Calculated properties

At the HSE06@PBE level, the (110) surface of zinc-blende ZnS (space group F-43m) (3.8 Å film) shows a computed band gap of 4.00 eV. Measurements on bulk ZnS (zinc blende, F-43m) find a band gap of 3.68 eV (direct, bulk). At the PBE0@PBE level, a sheet of In6Se5S (space group Cm) (1 layer) (remark: doubtful) shows an ionization energy of 6.91 eV. According to PBE, the (11-20) surface of Zr2AlC MAX phase (space group P63/mmc) (6.6 Å film) has a work function of 2.42 eV. According to PET-MAD-S 1.6 (machine-learned potential), neutral antisite Sb on the Pt sublattice (Sb$_{Pt}$) in SrPtSb (space group P$\bar{6}$m2, No. 187) (+0.75% biaxial epitaxial strain on (0001) (ordered-phase indexing), 24-atom simulation cell, elemental phases as reference) has a defect formation energy of 1.41 eV.